Calculated properties

CaTh2N3F (R-3m)
functional: r²SCAN+rVV10
volume: 16.2 Å³/atom